{"formula": "α-quartz SiO2", "sg": "P3_221", "case": "C replacing Si, ground-state configuration in each charge state", "xc": "DD-r²SCAN", "remark": "not checked against measurements", "relaxation volume (charge +1, Fermi level at the valence band top) [Å³]": -15.3, "relaxation volume (charge +1, Fermi level at the conduction band bottom) [Å³]": 5.3}
{"formula": "ZnInGaO4", "sg": "R3m", "case": "Ba on Ga's site", "xc": "r²SCAN with HSE06 band edges", "remark": "a further charge may be stable; this method missed its lab check", "highest stable charge [e]": 0.00, "lowest stable charge [e]": -1}